DFT results

## GdAu in Pm-3m, at 4 GPa
r2SCAN results
remark: doubtful
electronic density of states near the Fermi level (within about 0.2 eV): 0.699 states/eV per atom
mean Fermi velocity ⟨vF⟩: 6.054 10⁵ m/s
spin polarization near the Fermi level: 7.03 %

## CdTiN2 in R-3m
PBEsol results
directionally averaged hole effective mass (harmonic mean): 0.313 m_0

## InBP2 in #115
PET-MAD-S 1.6 (machine-learned potential) results
incompressibility: 102 GPa

## MoH in #131
PBEsol results
remark: without LO-TO splitting
maximum zone-center phonon frequency (no LO-TO splitting): 1610 cm^-1